When Al(N(CH3)2)2* + ZrCl4* → Al(N(CH3)2)2Cl* + ZrCl3* at the Al-terminated D0_23-type ZrAl3(110) surface is calculated with harmonic transition-state theory on r²SCAN+rVV10//rev-vdW-DF2 (remark: the same calculation in rev-vdW-DF2 missed its lab check on barriers), the log10 of the forward rate constant in s⁻¹ (200 °C, per site at unit coverages) is 4.0, the log10 of the forward rate constant in s⁻¹ (300 °C, per site at unit coverages) is 5.3, the log10 of the forward rate constant in s⁻¹ (400 °C, per site at unit coverages) is 6.3 and the log10 of the backward rate constant in s⁻¹ (300 °C, per site at unit coverages) is 9.1.

When the elementary step Al(C2H5)I2* → AlI2* + C2H5* over Al/Cu-terminated η2-CuAl(001) with lattice axes ordered b < c < a is calculated with harmonic transition-state theory on optB88-vdW//rev-vdW-DF2 (remark: the same calculation in rev-vdW-DF2 missed its lab check on barriers), the log10 of the forward rate constant in s⁻¹ (200 °C) is 6.5, the log10 of the forward rate constant in s⁻¹ (300 °C) is 7.5, the log10 of the forward rate constant in s⁻¹ (400 °C) is 8.2, the log10 of the backward rate constant in s⁻¹ (300 °C, per site at unit coverages) is 8.2 and the log10 of the reaction probability per collision from the gas (300 °C) is 0.0.

We ran harmonic transition-state theory on optB88-vdW//rev-vdW-DF2 on the reaction CO* → C* + O* on Al/Cu-terminated θ-CuAl2(101) (remark: the same calculation in rev-vdW-DF2 missed its lab check on barriers) and found that its log10 of the forward rate constant in s⁻¹ (200 °C) is 7.9, its log10 of the forward rate constant in s⁻¹ (300 °C) is 8.7, its log10 of the forward rate constant in s⁻¹ (400 °C) is 9.3 and its log10 of the reaction probability per collision from the gas (300 °C) is -2.1.

We ran harmonic transition-state theory on optB88-vdW//rev-vdW-DF2 on (CH3)3CNH2(ad) → CH3C(CH2)(CH3)NH2(ad) + H(ad) on Cp/Ru(0001) (Cp precoverage 1.9 × 10¹⁴ cm⁻²) (lateral cell area: 1.59 nm²) (remark: the same calculation in rev-vdW-DF2 missed its lab check on clean surfaces' barriers; may be too fast, as any rise to the separated fragments isn't counted) and found that its log10 of the forward rate constant in s⁻¹ (200 °C) is 5.3, its log10 of the forward rate constant in s⁻¹ (300 °C) is 6.5 and its log10 of the forward rate constant in s⁻¹ (400 °C) is 7.3.

When the reaction HN(CH3)2* → N(CH3)2* + H* on Al-terminated γ-TiAl(110) precovered with 8.8 C per nm² (1.37 nm² cell) is calculated with harmonic transition-state theory on RPBE//rev-vdW-DF2 (remark: the surface itself rearranges; the layer rearranges into a lower form than its reference; the layer has a lower arrangement that the search missed; counts from the reactant's rearranged layer; may include a further rebuilding of the surface; the layer is metastable), the log10 of the forward rate constant in s⁻¹ (200 °C) is 9.7, the log10 of the forward rate constant in s⁻¹ (300 °C) is 10.3 and the log10 of the forward rate constant in s⁻¹ (400 °C) is 10.7.

We ran harmonic transition-state theory on rev-vdW-DF2 on the surface reaction MoO2Cl2* + SiI3* ⟶ MoO2Cl* + SiClI3* on the Si-terminated Mo5Si3(110) slab (remark: this method missed its lab check on barriers; close to its periodic image, so may depend on the cell's size; the barrier may be far too high, as the top wasn't joined to the reactant; no saddle, as the path falls straight to the products) and found that its log10 of the forward rate constant in s⁻¹ (200 °C, per site at unit coverages) is 8.6, its log10 of the forward rate constant in s⁻¹ (300 °C, per site at unit coverages) is 9.6, its log10 of the forward rate constant in s⁻¹ (400 °C, per site at unit coverages) is 10.3 and its log10 of the backward rate constant in s⁻¹ (300 °C, per site at unit coverages) is 5.3.

When Cl elimination from adsorbed CoCl2 to adsorbed CoCl on Si-terminated CoSi2(111) already carrying 9.0 Cl/nm² (lateral cell area: 1.12 nm²) is calculated with harmonic transition-state theory on r²SCAN+rVV10//rev-vdW-DF2 (remark: the same calculation in rev-vdW-DF2 missed its lab check on clean surfaces' barriers; the surface itself rearranges; the layer rearranges into a higher form than its reference, and a lower one may exist; an adsorbed state may be short-lived; the saddle has no imaginary mode on a rigid slab; may include a further rebuilding of the surface; the saddle is mainly another motion than the bond's breaking; the reactant is unbound in this method, so this means little), the log10 of the forward rate constant in s⁻¹ (200 °C) is 10.5, the log10 of the forward rate constant in s⁻¹ (300 °C) is 10.9 and the log10 of the forward rate constant in s⁻¹ (400 °C) is 11.1.

We ran harmonic transition-state theory on optB88-vdW//rev-vdW-DF2 on the reaction acac* → CH3CCHC(CH3)O* + O* on Al-terminated NiAl(100) (acac: acetylacetonate) (remark: the same calculation in rev-vdW-DF2 missed its lab check on barriers) and found that its log10 of the forward rate constant in s⁻¹ (200 °C) is 11.3, its log10 of the forward rate constant in s⁻¹ (300 °C) is 11.6, its log10 of the forward rate constant in s⁻¹ (400 °C) is 11.8 and its log10 of the backward rate constant in s⁻¹ (300 °C, per site at unit coverages) is 1.5.

We ran harmonic transition-state theory on RPBE//rev-vdW-DF2 on the reaction Rh(acac)(cod)* → Rh(cyclo[CH2CH2CHCHCH2CHCHCH])(acac)* + H* on Rh(211) precovered with 11.2 B per nm² (1.78 nm² cell, acac: acetylacetonate, cod: 1,5-cyclooctadiene) (remark: the surface itself rearranges; the barrier may be far too high, as the path may not begin at the reactant's lowest pose; may be too fast, as any rise to the separated fragments isn't counted; the reactant is unbound in this method, so this means little) and found that its log10 of the forward rate constant in s⁻¹ (200 °C) is -1.3, its log10 of the forward rate constant in s⁻¹ (300 °C) is 1.2 and its log10 of the forward rate constant in s⁻¹ (400 °C) is 2.9.

We ran harmonic transition-state theory on r²SCAN+rVV10//rev-vdW-DF2 on the reaction NiHCl* → NiCl* + H* on Al-terminated Ni2Al3(10-11) (remark: the same calculation in rev-vdW-DF2 missed its lab check on barriers) and found that its log10 of the forward rate constant in s⁻¹ (200 °C) is 8.1, its log10 of the forward rate constant in s⁻¹ (300 °C) is 9.1, its log10 of the forward rate constant in s⁻¹ (400 °C) is 9.8 and its log10 of the backward rate constant in s⁻¹ (300 °C, per site at unit coverages) is 9.1.

When the reaction CH3C(CH2)CH2* → tmm* + H* on Hf/N-terminated HfN(100) (tmm: trimethylenemethane) is calculated with harmonic transition-state theory on r²SCAN+rVV10//rev-vdW-DF2 (remark: the same calculation in rev-vdW-DF2 missed its lab check on barriers), the log10 of the forward rate constant in s⁻¹ (200 °C) is 1.5, the log10 of the forward rate constant in s⁻¹ (300 °C) is 3.5, the log10 of the forward rate constant in s⁻¹ (400 °C) is 4.9 and the log10 of the backward rate constant in s⁻¹ (300 °C, per site at unit coverages) is -1.2.

We ran harmonic transition-state theory on r²SCAN+rVV10//rev-vdW-DF2 on the reaction Mo(PhEt)2* → Mo(PhEt)* + PhEt* on Mo(321) precovered with 0.6 PhEt per nm² (1.67 nm² cell, PhEt: ethylbenzene) (remark: the same calculation in rev-vdW-DF2 missed its lab check on clean surfaces' barriers; an adsorbate's ring lies on the surface, and has nearly left its metal; may be too fast, as any rise to the separated fragments isn't counted) and found that its log10 of the forward rate constant in s⁻¹ (200 °C) is 8.0, its log10 of the forward rate constant in s⁻¹ (300 °C) is 8.9 and its log10 of the forward rate constant in s⁻¹ (400 °C) is 9.6.

We ran harmonic transition-state theory on r²SCAN+rVV10//rev-vdW-DF2 on the reaction Ti(N(CH3)2)4* → Ti(CH3NCH2)(N(CH3)2)3* + H* on Si-terminated C54-TiSi2(111) precovered with 13.2 H per nm² (1.82 nm² cell) (remark: the same calculation in rev-vdW-DF2 missed its lab check on clean surfaces' barriers; the surface itself rearranges; the layer rearranges into a lower form than its reference; the layer has a lower arrangement that the search missed; counts from the reactant's rearranged layer; the search may have missed a lower arrangement of the layer; may include a further rebuilding of the surface; may be too fast, as any rise to the separated fragments isn't counted) and found that its log10 of the forward rate constant in s⁻¹ (200 °C) is -0.5, its log10 of the forward rate constant in s⁻¹ (300 °C) is 1.4 and its log10 of the forward rate constant in s⁻¹ (400 °C) is 2.7.

When the reaction SiClN(C(CH3)(NCH3))(CH3)* → SiN(C(CH3)(NCH3))(CH3)* + Cl* on Ni/Si-terminated NiSi(010) (axes b < a < c) is calculated with harmonic transition-state theory on r²SCAN+rVV10//rev-vdW-DF2 (remark: the same calculation in rev-vdW-DF2 missed its lab check on barriers), the log10 of the forward rate constant in s⁻¹ (200 °C) is 7.6, the log10 of the forward rate constant in s⁻¹ (300 °C) is 8.6, the log10 of the forward rate constant in s⁻¹ (400 °C) is 9.3 and the log10 of the backward rate constant in s⁻¹ (300 °C, per site at unit coverages) is 6.8.

When RuF5* dissociation into RuF4* and F* on Al-terminated RuAl(100) with 14.9 preadsorbed H atoms per nm² (lateral cell area: 1.07 nm²) is calculated with harmonic transition-state theory on RPBE//rev-vdW-DF2 (remark: the layer rearranges into a higher form than its reference, and a lower one may exist; may be too fast, as any rise to the separated fragments isn't counted), the log10 of the forward rate constant in s⁻¹ (200 °C) is 8.5, the log10 of the forward rate constant in s⁻¹ (300 °C) is 9.4 and the log10 of the forward rate constant in s⁻¹ (400 °C) is 10.1.

When the reaction TiCp2* → Ti(Cp)* + (Cp)* on Si-terminated TiSi(210) (axes b < c < a) is calculated with harmonic transition-state theory on RPBE//rev-vdW-DF2 (remark: the surface itself rearranges; DFT didn't follow the whole path), the log10 of the forward rate constant in s⁻¹ (200 °C) is 7.7, the log10 of the forward rate constant in s⁻¹ (300 °C) is 8.7 and the log10 of the forward rate constant in s⁻¹ (400 °C) is 9.4.